Calculated properties

Formula, Space group, Theory, Remark, Bulk over shear modulus, Longitudinal sound speed [km/s], Transverse sound speed [km/s], Mean sound speed [km/s], Debye temperature [K], Minimum lattice thermal conductivity [W/(m K)]
melilite-type Ba2CuGe2O7, -, r²SCAN, -, 2.38, 5.06, 2.63, 2.94, 345, 0.89
tetragonal BaCa4Co2N4, "P4/ncc, No. 130", r²SCAN, -, 2.02, 5.60, 3.06, 3.41, 381, 0.92
ZrTi3As2, I4mm, r²SCAN, "metallic, and in good metals electrons carry most of the heat", 2.01, 6.15, 3.36, 3.75, 435, 1.1
hexagonal LaYPt4Sn2, "P-6m2, No. 187", r²SCAN, "metallic, and in good metals electrons carry most of the heat", 2.75, 3.89, 1.92, 2.16, 232, 0.56